With rev-vdW-DF2 on r2SCAN+rVV10 geometries, we obtain for the reaction Si-O + HCl → Si-Cl + H-O of one molecule with one Si-O bond in non-crystalline SiOₓ of composition x = 1.75 (Si₄₀O₇₀ cell) (single representative bond, d(Si–O) = 1.62 Å, ∠Si–O–Si = 156°, attacked Si bonded to 3 O + 1 Si, leaving O to 2 Si) (remark: the same calculation in r2SCAN+rVV10 missed its lab check on reaction energies; the glass is a bond-switching model) a reaction energy relative to the gas-phase molecule and the pristine glass (negative = exothermic) of 1.04 eV.